First-principles data

Compound & Symmetry & Case & Functional & Remark & Result \\
\hline
outward migration of hydrogen at the Al/Ru-terminated (110) surface of RuAl & - & 10.5 hydrogen adatoms per square nanometer (8 per cell), all left on the surface but the most weakly bound, which reaches its best buried site no deeper than 2.15 Å from its best site 2.15 to 4.3 Å down & rev-vdW-DF2 & not checked against measurements & E_a (overall, without ZPE) 0.20 eV; ΔZPE‡ -0.06 eV; ν_0(300 °C) 1.1e+13 s⁻¹ \\
gaseous WOBrCl3 & - & - & ωB97X-D3(BJ) & - & μ 0.49 D \\
elementary step SiH3N(C(CH3)(NCH(CH3)2))(CH(CH3)2)* → SiH2N(C(CH3)(NCH(CH3)2))(CH(CH3)2)* + H* over CoSi2(111) with Si termination & - & - & harmonic transition-state theory on r2SCAN+rVV10//rev-vdW-DF2 & the same calculation in rev-vdW-DF2 missed its lab check on barriers; a lower, chelated state may have been missed & log10 of the forward rate coefficient in s⁻¹ at 200 °C 9.2; log10 of the forward rate coefficient in s⁻¹ at 300 °C 9.7; log10 of the forward rate coefficient in s⁻¹ at 400 °C 10.0 \\
hydroxylated m-HfO2(-111) with terminal and bridging OH coverages of 2.3 and 2.3 nm⁻² & - & C atom (bonded to 3 H and C; one of 3 alike) of intact adsorbed dicobalt hexacarbonyl tert-butylacetylene, adsorbed at a surface density of 0.76 × 10¹⁴ per cm² & r2SCAN on r2SCAN+rVV10 geometries & less sure, as electrons probably drifted into a level that the hole pulls down & QTAIM charge of C in the presence of the core hole, including the hole's charge -1.06 e; ΔN_Bader of the adsorbate (core-hole state minus ground state, overestimates charge transfer) 0.07 \\
a bilayer of PtSSe (Se-Pt-S from the bottom) on PtSSe (S-Pt-Se from the bottom) in AbC AcB stacking & - & sites lettered from the bottom, anions in capitals & HSE06 on r2SCAN+rVV10 geometries & not checked against measurements & calculated energy gap 1.7 eV \\
Co on Si's site near the interface of pseudomorphic Si0.75Ge0.25 on Si(001) & - & Si0.75Ge0.25 side of interface 1, depth 2.1 Å, 4 Si first neighbours & r2SCAN & one site in one model; not converged with the cell's size & effective correlation energy U for defect charge q = 0 0.35 eV \\
amorphous In-Ga-Zn-O (In:Ga:Zn = 10:1:1) & - & Ga atom (with a share of the trapped electrons; neighbours O at 1.84, 1.86 and 1.94 Å; nearest metal In at 2.76 Å; 1.69 Å from the defect) at an O vacancy (charge 0; the missing O was bonded to 2 In, 1 Ga and 1 Zn; nearest metals In at 1.4 Å, Ga at 1.7 Å, In at 2.5 Å, Zn at 2.6 Å and In at 3.5 Å) & HSE06 ΔSCF on r2SCAN geometries & not checked against measurements; a learned potential made the glass & Ga 2p core-level binding energy shift relative to the Ga average in the defect-free film -0.64 eV \\
NaCl & Fm-3m & shear plane (110), shear direction [1-10], remaining stresses zero & r2SCAN & past the first instability in r2SCAN & strain normal to the shear plane at 14.9% shear strain 3.6 %; strain normal to the shear plane at 15.8% shear strain 4.0 %; strain normal to the shear plane at 16.6% shear strain 4.4 %; strain normal to the shear plane at 17.5% shear strain 4.9 %; strain normal to the shear plane at 18.4% shear strain 5.3 %; strain normal to the shear plane at 19.2% shear strain 5.8 % \\
the reaction cyclo[CCHCHCHCH]* → cyclo[CCCHCHCH]* + H* on Si/Ti-terminated C54-TiSi2(131) (axes a < b < c) & - & - & optB88-vdW//rev-vdW-DF2 & not checked against measurements & Δ_rE for separately adsorbed species 0.09 eV \\
the reaction Ru(cymene)(tmm)* → Ru(CH2C(CH)CH2)(cymene)* + H* on Ru(0001) precovered with 7.5 CO per nm² & - & 1.59 nm² cell, cymene: p-cymene, tmm: trimethylenemethane & harmonic transition-state theory on r2SCAN+rVV10//rev-vdW-DF2 & the same calculation in rev-vdW-DF2 missed its lab check on clean surfaces' barriers; a lower path may have been missed; any barrier to entering the layer is left out; may be too fast, as any rise to the separated fragments isn't counted & decadic logarithm of the reactive sticking coefficient at 300 °C in the absence of blocking by the layer 0.0 \\
Si(OH)2-O Si-O bond of the ring Si(OH)2O(SiH2O)4 (a SiO2 cluster model) hydrolysed in water with NH3 assistance & - & 3 extra explicit H2O, [etchant] = 1 M, associative pathway & ωB97M-V/SMD//B3LYP-D4 & this method missed its lab check & electronic energy ΔE of the prereaction complex referenced to the free reactants -66.3 kJ mol⁻¹; E_elec rel. to isolated reactants (TS1, Si-O formation/H transfer) -27.3 kJ mol⁻¹; electronic energy of the intermediate adduct with respect to the isolated reactants -49.5 kJ mol⁻¹; electronic energy of TS2 (Si-O bond cleavage) relative to the separated reactants -22.4 kJ mol⁻¹; E_elec(PC) rel. to isolated reactants -54.6 kJ mol⁻¹ \\
amorphous In-Ga-Zn-O (In:Ga:Zn = 1:2:1) & - & O atom (bonded to 1 In, 2 Ga and 1 Zn; 3.61 Å from the defect) at interstitial H (charge -1; as H on metal; nearest metals Zn at 1.7 Å, Ga at 1.9 Å, Zn at 2.4 Å, Ga at 2.5 Å and In at 3.4 Å) & HSE06 on r2SCAN geometries & such values missed their lab check; a learned potential made the glass; usually not the lowest form at this charge & ¹⁷O quadrupolar coupling constant C_Q -2.58 MHz \\
bare W(110) slab & - & N atom (in H3N2; bonded to H and N, and to 2 W of the surface) of the adsorbed product of the step N2H4 → NHNH2* + H* (N2H4 dissociates at a bond to H), adsorbed at a surface density of 0.88 × 10¹⁴ per cm² & r2SCAN ΔSCF on r2SCAN+rVV10 geometries & not checked against measurements; the product may have lower forms & work-function-corrected N 1s BE shift (adsorbate-free surface Φ added) relative to N bonded to 2 H and N in gas-phase N2H4 -1.53 eV; initial-state contribution to the N 1s core-level shift relative to N bonded to 2 H and N in gas-phase N2H4 (work function of the adsorbate-free surface added) 2.49 eV; screening contribution to the N 1s binding energy shift with respect to N bound to 2 H and N in gaseous N2H4 (adsorbate-free surface work function added) -4.02 eV \\
amorphous In-Ga-Zn-O (In:Ga:Zn = 4:1:1) & - & O atom (bonded to 4 In; to 3 In without the defect; 3.45 Å from the defect) at an O vacancy holding one H (charge -1; as H on metal; the missing O was bonded to 3 In; nearest metals In at 1.4 Å, In at 2.2 Å, In at 2.6 Å, In at 3.6 Å and Ga at 3.8 Å) & HSE06 on r2SCAN geometries & such values missed their lab check; a learned potential made the glass; metals trap two of the electrons, and in HSE06 such forms are almost never as stable as charge +1; includes a lasting rearrangement of the glass & ¹⁷O quadrupolar coupling constant C_Q 3.17 MHz \\
bare amorphous Al2O3 & - & O atom (in CH3O; bonded to C, and to Al of the surface; accepting an H bond from O) of reacted MeOH (split into CH3O (on Al) and H (on O)), coverage 0.90 per nm² & HSE06 ΔSCF on r2SCAN+rVV10 geometries & not checked against measurements; one small patch, and a learned potential made the glass; other products may be lower & O 1s XPS chemical shift referenced to gaseous methanol (O bonded to H and C) -1.86 eV \\
C on O's site with added H near the interface of amorphous Al2O3 on β-Ga2O3(-201) & - & depth 0.8 Å in β-Ga2O3 (from interface 1) & TASK & one site in one model; one charge is only metastable; the passivant doesn't stay bonded at the defect; the defect moves or rebonds away from this site; includes a wider rearrangement of the stack; an unsure charge correction; the same calculation in HSE06 missed its lab check & E(+6/+5) − E_V(β-Ga2O3) -0.12 eV \\
GaAl3P4 & P-43m & Au on Al's site, an ordered alloy & DD-RSH-CAM & - & d_min(Au–P), q = +1 2.45 angstrom; Au displacement from the ideal lattice site, charge state +1 0.01 angstrom; d_min(Au–P), q = 0 2.41 angstrom; Au displacement from the ideal lattice site, charge state 0 0.12 angstrom; d_min(Au–P), q = -1 2.43 angstrom; Au displacement from the ideal lattice site, charge state -1 0.02 angstrom \\
amorphous SiO2 surface with 4.1 OH groups per nm² & - & band of the bend of OH bonded to Si (mixed with the Si-O stretch of OH bonded to Si; O-C stretch of CH3 bonded to O; 2 modes per cell) at the reacting site after the step O-H* + Si(nPr)(OMe)3 → O-Si(nPr)(OMe)2* + MeOH, cell area 1.5 nm² & rev-vdW-DF2 & not checked against measurements; one small patch, and a learned potential made the glass; the product may have lower forms & IR intensity per cell with the field normal to the surface 42 km/mol \\
c-BN & - & V_N–C_N complex, charge -1, spin 1/2, about Cs symmetry, nucleus: B with 2 N at 1.53 to 1.54 Å and 1 C at 1.56 Å, 2.53 Å from the atom with the most spin & HSE06 & in a test radical the isotropic part was over 25% off the all-electron value & principal ¹¹B hyperfine coupling constant of smallest magnitude 62.6 MHz; intermediate-magnitude principal value of A(¹¹B) 65.2 MHz; boron-11 HFC principal value (largest in magnitude) 87.7 MHz; core-polarization contribution to the ¹¹B isotropic hyperfine coupling constant -7.50 MHz \\
amorphous InGaZnO4 surface with 6.9 OH groups per nm² & - & band of the O-H stretch of weakly hydrogen-bonded OH bonded to two Zn (one mode per cell) at the reacting site before the step O-HfCl3* + H2O → O-HfCl2(OH)* + HCl (earlier: HfCl4 binds at O-H and loses Cl as HCl), cell area 1.2 nm² & rev-vdW-DF2 & such values missed their lab check in r2SCAN+rVV10; one small patch, and a learned potential made the glass; other bonds also changed, which the equation doesn't show & harmonic normal-mode frequency 3583 1/cm \\
hydroxylated wurtzite ZnO(10-10) with 3.0 terminal OH, 3.0 bridging OH and 3.0 H2O per nm² & - & C atom (in C2H6Ga; bonded to 3 H and Ga; one of 2 alike) of the adsorbed product of the step O-H* + GaMe3 → O-GaMe2* + CH4, adsorbed at a surface density of 0.75 × 10¹⁴ per cm² & HSE06 ΔSCF on r2SCAN+rVV10 geometries & its lab check passed, but had no case like this; the product may have lower forms & C 1s BE (vs. E_vac of the adsorbate-free surface, one-point calibration to experiment) 288.58 eV \\
reaction Ni(Me-amd)2(g) + SiH4(g) → Ni(s) + [CH3][N]1[SiH]2[N]([CH3])[C]12[CH3](g) + C2H6(g) + 2 CH2NH(g) & - & Me-amd: N,N'-dimethylacetamidinate & optB88-vdW//rev-vdW-DF2 & this method missed its lab check, putting depositions too far uphill & ΔE_rxn (electronic) 0.51 eV; Gibbs free energy change at 200 °C for gaseous reactants and products each at 1 bar -1.03 eV; Gibbs free energy change at 300 °C for gaseous reactants and products each at 1 bar -1.36 eV; Gibbs free energy change at 400 °C for gaseous reactants and products each at 1 bar -1.69 eV \\
Ge-centred dangling bond with Si₂Ge back-bonds near the SiO2/Si0.5Ge0.5(001) interface with Si0.5Ge0.5 at its own relaxed lattice constant & - & 0.5 Å into the Si0.5Ge0.5 from interface 2, total charge 0, reaction: Ge-H + H2O → Ge-OH + H2 & r2SCAN & one path at one site in one model; not checked against measurements & E_TS − E_IS 2.18 eV \\
Ti3SiC2 & P63/mmc & Be_Si & optB86b-vdW on r2SCAN geometries & not checked against measurements & solution energy of Be relative to bulk Be and bulk Si 1.30 eV \\